Compound; Space group; Functional; Calculated band gap [eV]; expt.
In₂GeSe; I-42d; HSE06; 0.41; -
BaSrYBiO₆; F-43m; HSE06; 3.97; -
scheelite-type SrWO₄; -; HSE06; 6.07; -
Ag2ZnGeTe4; I-4; HSE06; 0.86; -
SrCaSn; Pnma; HSE06; 0.67; -
SrFe₂OSe₂; Pmmn; r2SCAN; 0.62; -
Ga2TeSe2; I41md; HSE06; 2.52; -
K₃TeCl; P2₁/m; QSGW; 4.25; -
SrCa(CO₃)₂; Pmc2₁; r2SCAN; 5.50; -
scheelite ZrGeO₄; -; HSE06; 5.78; -
Mn₂Ga₅; P4/mbm; r2SCAN; 0.00; -
PbMg₂Cl₆; P-31m; r2SCAN; 4.70; -
Th2S3-type Ti2O3; Pnma; an optimally tuned hybrid; 0.39; Ti2O3 (phase not stated): band gap = 0.2 eV (semiconducting phase below 390 K)
Y₃AlO₆; Cmc2₁; HSE06; 6.08; -
anatase TiO₂; I4₁/amd; an optimally tuned hybrid; 3.78; band gap = 3.2 eV (anatase)
LaCrTeO₆; P-31c; HSE06; 4.61; -